First-principles data

[vdW-DF] Li2NbBiO6 (R3, No. 146), V(Li) (q = 0) (site 2 of 2), supercell of 40 atoms: net spin magnetisation per cell = 1 Bohr magnetons, maximum atom-resolved spin moment = 0.194 Bohr magnetons